Calculated properties

Compound & Symmetry & System & Functional & Remark & Formation energy [eV] \\
\hline
tetragonal NbMoO4 & I-4m2 & neutral vacancy on the O sublattice (next to 1 Mo and 2 Nb), 30-atom cell, from the pure elements & HSE06 & doubtful: it includes the strain energy of another functional's geometry & 4.34 \\